| Crystal | Symmetry | Case | Functional | Remark | Result |
|---|---|---|---|---|---|
| BInN2 | P-4m2 | +1.5% strain applied along the [110] axis | DFT (PBE) | - | volume 10.2 Å³/atom |
| Si4Ta3Zr | Pmm2 | - | SCAN | doubtful: it includes the strain energy of another functional's geometry | energy of formation -0.26 eV/atom |
| Cu4ClI3 | Cm | - | vdW-DF | - | calculated smallest direct gap 1.074 eV |
| ordered SnS0.5Se1.5 | P-6m2 | - | LAK | doubtful: it includes the strain energy of another functional's geometry | energy of formation 0.03 eV/atom |